Computed values

Ag2BeGeSe4 in I-4, F on Se's site by HSE06 -> charge-state transition level (+/0) referenced to the VBM 0.57 eV, charge-state transition level (+/0) under the CBM 1.13 eV, charge-state transition level (0/-) referenced to the VBM 0.86 eV, charge-state transition level (0/-) under the CBM 0.84 eV
V3CoNi4 in I4/mmm by r2SCAN -> Weiss constant θ 2.7 K